DFT results

HSE06+D3 run on TlPb2O2Br in P4/nmm finished: volume = 22.6 Å^3/atom
r2SCAN+rVV10 run on CaHI in P4/nmm finished: magnetic moment per atom = 0.00 μ_B/atom